compound; symmetry; system; functional; remark; result
GaAl2P3; I-4m2; at 0.5 GPa; DFT (PBEsol); without LO-TO splitting; highest-frequency Γ mode without LO–TO splitting 451 1/cm
Sc4Bi2AsTe; Cmmm; -; DFT (PBEsol); -; "unit-cell edge length a 8.216 Å; cell length b 11.57 Å; unit cell dimension c 4.069 Å; ρ 6.871 g cm⁻³; ⟨dNN⟩ 2.822 Å"
Cu2CdGeSe3Te; Cm; -1% uniaxial strain along [010]; HSE06 hybrid DFT; -; computed bandgap energy 0.8 eV
Sc2SeS; R3m; -; DFT (PBEsol); -; "near-Fermi-level density of states (DOS, window half-width ≈ 0.2 eV) 0.207 states/eV per atom; Fermi velocity averaged over the Fermi surface 2.851 10⁵ m/s; modulus of rigidity (Hill average) 63.22 GPa; Young's modulus (Voigt–Reuss–Hill average) 156.8 GPa; elastic tensor component C11 170.2 GPa; elastic tensor component C12 53.76 GPa"
Ba3Sr3B2P2O6; P-6m2; -; r2SCAN+D3(BJ); -; volume 20 Å3/atom
Ta2NbC2N; Cm; -; r2SCAN+rVV10; doubtful: it includes the strain energy of another functional's geometry; formation energy referenced to the Amm2 phases of Ta2NbN3 and Ta2NbC3 -18.27 meV per atom
Ga3As2Sb; Cm; -; DFT (PBEsol); -; softest optical mode frequency at q = 0 (negative if unstable) 46.63 1/cm
lanthanum(III) selenide (La2Se3); R-3c; -; HSE06 hybrid DFT; -; volume 33 Å3/atom
Ga3AlP2As2; Fmm2; -; DFT (PBEsol); doubtful; "ε∞ (isotropic average) 11.10; mean long-wavelength refractive index 3.331"
NaZnTeH; R-3m; -; DFT (PBEsol); -; "elastic tensor component C33 33.49 GPa; elastic tensor component C44 14.93 GPa; polycrystalline Poisson's ratio ν (Hill average) 0.253; speed of sound (longitudinal, polycrystalline) 3.432 km s⁻¹; polycrystalline shear wave velocity 1.974 km s⁻¹; Debye temperature from elastic constants 235.9 K"
Cu3YAl2O6; C2/m; -; optPBE-vdW; doubtful: the cell and its end members may not have kept one structure; formation energy referenced to the R-3m phases of CuAlO2 and CuYO2 78.38 meV per atom
InGeS3; P-31m; -; DD-r2SCANH; -; computed smallest direct gap 2.534 eV